formula & space group & case & theory & energy of formation [eV per atom] \\
\hline
N3 Rb1 Zr2 & I4/mmm, no. 139 & - & r2SCANh & -1.51 \\
BaTa8Se5 & Cmmm & - & r2SCAN meta-GGA & -0.74 \\
B1 Hf1 Sn1 & P$\bar{3}$m1, no. 164 & - & r2SCAN meta-GGA & -0.56 \\
CsBa7Zr8O24 & Pm-3m & - & r2SCAN meta-GGA & -3.47 \\
Li1 Na1 O21 Si10 & P$\bar{1}$, no. 2 & - & r2SCAN+rVV10 & -2.94 \\
Bi1 Ga1 O4 & P2/c, no. 13 & without spin polarization & r2SCAN meta-GGA & -1.36 \\
Al4 Cu1 Ga7 Ti4 & Immm, no. 71 & - & r2SCAN meta-GGA & -0.41 \\
Hg1 Se2 Te3 Zn4 & P1, no. 1 & - & r2SCAN+rVV10 & -0.55 \\